Simulation summary

compound & symmetry & case & method & ΔH$_f$ [eV per atom] \\
\hline
Zr4CdTl & I41/amd & - & r2SCAN+rVV10 & -0.15 \\
K$_4$V$_2$O$_7$ & C2/m, #12 & - & r2SCAN & -2.47 \\
CsRhP & P4/nmm, #129 & - & PBE & -0.64 \\
Ti$_3$ZnAl$_6$ & Cmmm, #65 & NM calculation & r2SCAN & -0.45 \\
RbVF$_3$ & P6$_3$/mmc, #194 & - & HSE06 & -3.07 \\
MoReB$_4$ & P$\bar{6}$m2, #187 & - & r2SCAN & -0.40 \\
tetragonal Sr$_2$MgMoO$_6$ & - & - & r2SCANh & -2.88 \\
LiPdF$_3$ & R$\bar{3}$, #148 & - & r2SCAN+rVV10 & -2.07 \\
PdTl2Pb2 & P4/mnc & - & r2SCAN & -0.07 \\
Th2Rh3Si5 & Ibam & - & PBE & -1.00 \\
Ag$_2$PdCl$_6$ & Fm$\bar{3}$m, #225 & - & HSEsol & -0.37 \\
Sr$_2$Mg(BO$_3$)$_2$ & C2/m, #12 & - & r2SCAN & -3.05 \\
CuNiCl$_3$ & Cmc2$_1$, #36 & - & r2SCAN+U & -0.77 \\
LuBi & Pm$\bar{3}$m, #221 & - & r2SCAN & -0.51 \\
CoF4 & P21/c & - & r2SCAN & -1.81 \\
Pd$_5$Cu$_{10}$Sn$_3$ & I4mm, #107 & - & r2SCAN & -0.15 \\
CeMo$_4$O$_{13}$ & Cmm2, #35 & - & r2SCAN & -2.31 \\
LiBe(BH4)H2 & Cc & - & PBE & -0.19 \\
Ca$_2$AlSi$_2$ & Cmcm, #63 & - & r2SCAN & -0.48 \\
MgTaO$_2$N & P$\bar{1}$, #2 & - & HSE06 & -2.27 \\
TlAuTe & P6$_3$/mmc, #194 & NM calculation & r2SCAN & -0.23 \\
BaZn$_3$Ge & I4mm, #107 & - & r2SCAN & -0.35 \\
Mn$_3$Ge$_2$ & C2/m, #12 & - & r2SCAN & 0.02 \\
W$_2$MnFe & P4/mmm, #123 & - & r2SCAN & 0.27 \\
C$_3$N$_4$ & P1, #1 & - & r2SCAN+rVV10 & 0.24 \\
Ca$_2$PF & R$\bar{3}$m, #166 & - & r2SCAN & -2.22 \\
cubic perovskite CsVF$_3$ & - & - & r2SCAN & -3.06 \\
LiScGe & P63mc & - & r2SCAN & -0.71 \\
Er$_2$Cl$_3$ & C2/m, #12 & - & vdW-DF3-opt2 & -2.03 \\
Tl$_2$SrSnTe$_4$ & I$\bar{4}$2m, #121 & - & r2SCAN+rVV10 & -0.72 \\
CdThBr$_6$ & R$\bar{3}$, #148 & - & r2SCAN+D4 & -1.58 \\
Th2CTe2 & R-3m & - & HSE06+D3 & -0.77 \\